DFT results

With r2SCAN+rVV10, we obtain for trigonal PtPb2 in P-3m1 (on the lattice of PtSb2) a density of states within about 0.2 eV of the Fermi level of 0.445 states/eV per atom and a mean Fermi velocity of 11.93 10⁵ m/s.